Computed values

ordered GeSe₀.₂₅S₀.₇₅ (P1̄), O interstitial, ordered phase of the alloy by r2SCAN+rVV10 → distance from the O atom to its nearest neighbour, Ge (charge 0) 1.75 Å, distance from the O atom to its nearest neighbour, Ge (charge -2) 1.94 Å